First-principles data

With r²SCAN, we obtain for HfSb2 [P4/nmm] a perceptual lightness L* of 80, an a* of -1, a colour coordinate b* of 5 and a C* of 5.
With r²SCAN, we obtain for Fe2RhCu [P4/mmm] an average partial charge on iron by Bader partitioning of 0.43 e, an average partial charge on rhodium by Bader partitioning of -0.72 e and an average partial charge on copper by Bader partitioning of -0.15 e.